Calculated properties

Q: What does r2SCAN give for ThZr3Ni2 in Fmm2?
A: The magnetic moment is 0.00 μB/atom.

Task: estimate the r2SCAN result for Nd2Zr3N3 in P21/m, #11 (remark: 4f moments left out).
Answer: magnetic moment 0.00 μB/atom

Q: What does r2SCAN+rVV10 give for Ti2VSiP5 in Pmn21, #31?
A: The magnetic moment is 0.00 μB/atom.

Task: estimate the r2SCAN+rVV10 result for NbNF2 in P21/c, #14.
Answer: magnetic moment 0.00 μB/atom